{"formula": "Sc2TeS2", "sg": "Fdd2, orthorhombic", "xc": "r²SCAN", "remark": "another defect is cheaper", "lowest formation energy of an A_B + B_A antisite defect pair [eV]": 6.41}
{"formula": "SnCoSc", "sg": "F-43m, cubic", "case": "elements: metals", "xc": "r²SCAN", "lowest formation energy of an A_B + B_A antisite defect pair [eV]": 2.09}
{"formula": "Pt5NiVTa", "sg": "P4/mmm, tetragonal", "case": "elements: metals", "xc": "r²SCAN", "lowest formation energy of an A_B + B_A antisite defect pair [eV]": -0.41}
{"formula": "L21 MnCo2Ge", "case": "elements: metals", "xc": "r²SCAN", "lowest formation energy of an A_B + B_A antisite defect pair [eV]": 1.04}